Calculated properties

r²SCAN+SOC predicts that SrSn2Te3 (space group #26) has a spin splitting of the valence band of 110 meV, a valence-band spin-splitting coefficient α of 1.0 eV Å, a conduction-band spin splitting Δc of 22 meV and a conduction band spin splitting parameter αc of 0.50 eV Å.

r²SCAN+SOC gives Ca2AuN (space group #166) a spin splitting of the valence band of 0.00 meV, a valence-band spin-splitting coefficient α of 0.00 eV Å, a conduction-band spin splitting Δc of 0.00 meV and a conduction band spin splitting parameter αc of 0.00 eV Å.

r²SCAN+SOC predicts that Sr4PbSe5 (space group #87) has a spin splitting of the valence band of 0.00 meV, a valence-band spin-splitting coefficient α of 0.00 eV Å, a conduction-band spin splitting Δc of 0.00 meV and a conduction band spin splitting parameter αc of 0.00 eV Å.

r²SCAN+SOC predicts that AcOI (space group #129) has a spin splitting of the valence band of 0.00 meV, a valence-band spin-splitting coefficient α of 0.00 eV Å, a conduction-band spin splitting Δc of 0.00 meV and a conduction band spin splitting parameter αc of 0.00 eV Å.

r²SCAN+SOC predicts that SrCaGeS4 (space group P21/m) has a spin splitting of the valence band of 0.00 meV, a valence-band spin-splitting coefficient α of 0.00 eV Å, a conduction-band spin splitting Δc of 0.00 meV and a conduction band spin splitting parameter αc of 0.00 eV Å.

r²SCAN+SOC gives CaHf4(PO4)6 (space group R-3) a spin splitting of the valence band of 0.00 meV, a valence-band spin-splitting coefficient α of 0.00 eV Å, a conduction-band spin splitting Δc of 0.00 meV and a conduction band spin splitting parameter αc of 0.00 eV Å.

r²SCAN+SOC predicts that CaSnO3 (space group #167) has a spin splitting of the valence band of 0.00 meV, a valence-band spin-splitting coefficient α of 0.00 eV Å, a conduction-band spin splitting Δc of 0.00 meV and a conduction band spin splitting parameter αc of 0.00 eV Å.

r²SCAN+SOC predicts that LaAuO (space group R-3m) has a spin splitting of the valence band of 0.00 meV, a valence-band spin-splitting coefficient α of 0.00 eV Å, a conduction-band spin splitting Δc of 0.00 meV and a conduction band spin splitting parameter αc of 0.00 eV Å.

r²SCAN+SOC predicts that K2TlVO4 (space group #59) has a spin splitting of the valence band of 0.00 meV, a valence-band spin-splitting coefficient α of 0.00 eV Å, a conduction-band spin splitting Δc of 0.00 meV and a conduction band spin splitting parameter αc of 0.00 eV Å.

r²SCAN+SOC predicts that K2CaMgAs2 (space group #115) has a spin splitting of the valence band of 0.00 meV and a conduction-band spin splitting Δc of 0.00 meV.

r²SCAN+SOC predicts that Ba2Pa2O7 (space group #74) has a spin splitting of the valence band of 0.00 meV, a valence-band spin-splitting coefficient α of 0.00 eV Å, a conduction-band spin splitting Δc of 0.00 meV and a conduction band spin splitting parameter αc of 0.00 eV Å.

r²SCAN+SOC gives Lu(OH)3 (space group R-3) a spin splitting of the valence band of 0.00 meV, a valence-band spin-splitting coefficient α of 0.00 eV Å, a conduction-band spin splitting Δc of 0.00 meV and a conduction band spin splitting parameter αc of 0.00 eV Å.

r²SCAN+SOC gives Fr2O (space group #166) a spin splitting of the valence band of 0.00 meV, a valence-band spin-splitting coefficient α of 0.00 eV Å, a conduction-band spin splitting Δc of 0.00 meV and a conduction band spin splitting parameter αc of 0.00 eV Å.

r²SCAN+SOC gives C14H13BrO4 (space group P-1) a spin splitting of the valence band of 0.00 meV, a valence-band spin-splitting coefficient α of 0.00 eV Å, a conduction-band spin splitting Δc of 0.00 meV and a conduction band spin splitting parameter αc of 0.00 eV Å.

r²SCAN+SOC predicts that K2NaScBr6 (space group #14) has a spin splitting of the valence band of 0.00 meV, a valence-band spin-splitting coefficient α of 0.00 eV Å, a conduction-band spin splitting Δc of 0.00 meV and a conduction band spin splitting parameter αc of 0.00 eV Å.

r²SCAN+SOC predicts that Na3VS4 (space group #114) has a spin splitting of the valence band of 0.00 meV and a conduction-band spin splitting Δc of 0.00 meV.

r²SCAN+SOC gives Mg2CdBr6·12H2O (space group #148) a spin splitting of the valence band of 0.00 meV, a valence-band spin-splitting coefficient α of 0.00 eV Å, a conduction-band spin splitting Δc of 0.00 meV and a conduction band spin splitting parameter αc of 0.00 eV Å.

r²SCAN+SOC predicts that CsAgZrS3 (space group #11) has a spin splitting of the valence band of 0.00 meV, a valence-band spin-splitting coefficient α of 0.00 eV Å, a conduction-band spin splitting Δc of 0.00 meV and a conduction band spin splitting parameter αc of 0.00 eV Å.

r²SCAN+SOC gives KCeAgSe3 (space group #11) a spin splitting of the valence band of 0.00 meV, a valence-band spin-splitting coefficient α of 0.00 eV Å, a conduction-band spin splitting Δc of 0.00 meV and a conduction band spin splitting parameter αc of 0.00 eV Å.

r²SCAN+SOC predicts that CsZrPS5 (space group #2) has a spin splitting of the valence band of 0.00 meV, a valence-band spin-splitting coefficient α of 0.00 eV Å, a conduction-band spin splitting Δc of 0.00 meV and a conduction band spin splitting parameter αc of 0.00 eV Å.

r²SCAN+SOC predicts that C10H8CdCl4N2 (space group #14) has a spin splitting of the valence band of 0.00 meV, a valence-band spin-splitting coefficient α of 0.00 eV Å, a conduction-band spin splitting Δc of 0.00 meV and a conduction band spin splitting parameter αc of 0.00 eV Å.

r²SCAN+SOC predicts that PbCd(SeO3)2 (space group R-3) has a spin splitting of the valence band of 0.00 meV, a valence-band spin-splitting coefficient α of 0.00 eV Å, a conduction-band spin splitting Δc of 0.00 meV and a conduction band spin splitting parameter αc of 0.00 eV Å.

r²SCAN+SOC gives Li4TiTe3O12 (space group P2) a spin splitting of the valence band of 3 meV and a conduction-band spin splitting Δc of 0.00 meV.

r²SCAN+SOC gives SnGe2Te2Se (space group #36) a spin splitting of the valence band of 12 meV and a conduction-band spin splitting Δc of 1 meV.